PBE0@PBE predicts that a freestanding sheet of ordered AgBr0.5I0.5 [P6_3mc] (2 layers) (remark: doubtful) has an ionization energy of 7.21 eV.

r2SCAN+rVV10 gives F6 Mo1 Sr1 [Fm-3m] (remark: doubtful: the average over energy may be far from the value at the Fermi level itself, and can even change the other way) a density of states within about 0.4 eV of the Fermi level of 0.518 states/eV per atom.